First-principles data

F-43m GaSb(100) on P-4m2 AlInAs2(001) [zincblende (100)], fit 4 | HSE (remark: not checked against measurements) | valence offset (film less substrate) 0.89 eV | conduction offset (film less substrate) 0.12 eV
C2/m TaSb2(001) contact to P21/c HfO2(11-1) | r2SCAN+rVV10 with HSE06 band edges (remark: this method failed a lab check: a barrier's change between two metals on one substrate) | electron barrier 1.54 eV | hole barrier 4.12 eV